Computed values

* orthorhombic Nb₅W (Cmmm): WC density of states within about 0.4 eV of the Fermi energy 1.224 states/eV per atom
* monoclinic Hf₂SnSSe₅ (Cm): vdW-DF2 bulk modulus K 25 GPa
* tetragonal LuScTi₄Co₆ (I4/mmm), at a pressure of 2.5 GPa: MACE-MPA-0 (machine-learned potential) atomic volume 14.0 Å^3/atom
* trigonal SrAg₂Se₂ (P-3m1): BLYP calculated bandgap 0.62 eV